Compound, Case, Theory, Remark, Initial-state indium 1s core-electron binding energy minus its mean value in the film without defects [eV], Change in the atom's initial-state In 1s binding energy on introducing the defect [eV]
amorphous In-Ga oxide (In:Ga = 1:5), "In atom (with a share of the trapped electrons; neighbours O at 2.14, 2.17, 2.21 and 2.22 Å; nearest metal Ga at 2.75 Å; 3.59 Å from the defect) at an O vacancy holding one H (charge -1; as H on metal; the missing O was bonded to 1 In and 2 Ga; nearest metals In at 1.9 Å, Ga at 2.0 Å, Ga at 2.8 Å, Ga at 3.5 Å and Ga at 3.6 Å)", DFT-r2SCAN, "not checked against measurements; a learned potential made the glass; it may ionize in a larger cell; metals trap two of the electrons, and in HSE06 such forms are almost never as stable as charge +1; without the cell's charged background, about 0.2 eV higher per unit of positive charge; with the core hole its sign may differ", -0.40, -0.72
amorphous 10:1:1 indium-gallium-zinc oxide, "In atom (bonded to 5 O; 3.87 Å from the defect) at an O vacancy (charge +2; the missing O was bonded to 2 In and 1 Zn; nearest metals In at 2.4 Å, Zn at 2.5 Å, In at 2.6 Å, In at 3.3 Å and In at 3.6 Å)", DFT-r2SCAN, "not checked against measurements; a learned potential made the glass; the structure isn't a minimum in HSE06; includes a lasting rearrangement of the glass; without the cell's charged background, about 0.2 eV higher per unit of positive charge; with the core hole its sign may differ", 0.17, -0.07